DFT results

We ran RPBE//r2SCAN+rVV10 on a neutral P atom on Ge's site in H-covered Ge(111) (1.25 nm² cell) (remark: r2SCAN+rVV10 missed its lab check) and found that its segregation energy from the eighth atomic layer to the top atomic layer (negative if favourable) is -0.07 eV, its segregation energy from the eighth atomic layer to the second atomic layer (negative if favourable) is 0.09 eV, its segregation energy from the eighth atomic layer to the third atomic layer (negative if favourable) is 0.12 eV, its segregation energy from the eighth atomic layer to the fourth atomic layer (negative if favourable) is 0.08 eV and its segregation energy from the eighth atomic layer to the top atomic layer, with that site's H gone to the gas as ½ H2 (negative if favourable) is -0.98 eV.
When a neutral C atom on Ge's site in H-covered Ge(111) (1.25 nm² cell) is calculated with r2SCAN+rVV10 (remark: this method missed its lab check), the segregation energy from the eighth atomic layer to the top atomic layer (negative if favourable) is -1.23 eV, the segregation energy from the eighth atomic layer to the second atomic layer (negative if favourable) is -0.54 eV, the segregation energy from the eighth atomic layer to the third atomic layer (negative if favourable) is -0.26 eV and the segregation energy from the eighth atomic layer to the fourth atomic layer (negative if favourable) is -0.06 eV.
We ran r2SCAN+rVV10 on a neutral C atom on As's site in clean (001) surface of GaAs in the c(4×4)β structure (slab model with a 1.28 nm² lateral cell) (remark: this method missed its lab check; may include the trapping of the dopant's carrier) and found that its segregation energy from the eighth atomic layer to the top atomic layer (negative if favourable) is 0.19 eV, its segregation energy from the eighth atomic layer to the second atomic layer (a fourfold site next to two anions) (negative if favourable) is -0.11 eV, its segregation energy from the eighth atomic layer to the second atomic layer (a threefold site next to one anion) (negative if favourable) is 0.00 eV, its segregation energy from the eighth atomic layer to the fourth atomic layer (negative if favourable) is -0.46 eV and its segregation energy from the eighth atomic layer to the sixth atomic layer (negative if favourable) is 0.03 eV.
We ran RPBE//r2SCAN+rVV10 on a neutral Ga atom on Si's site in H-covered Si(111) (1.15 nm² cell) (remark: r2SCAN+rVV10 missed its lab check) and found that its segregation energy from the eighth atomic layer to the top atomic layer (negative if favourable) is 0.22 eV, its segregation energy from the eighth atomic layer to the second atomic layer (negative if favourable) is 0.11 eV, its segregation energy from the eighth atomic layer to the third atomic layer (negative if favourable) is -0.02 eV, its segregation energy from the eighth atomic layer to the fourth atomic layer (negative if favourable) is 0.01 eV and its segregation energy from the eighth atomic layer to the top atomic layer, with that site's H gone to the gas as ½ H2 (negative if favourable) is 0.00 eV.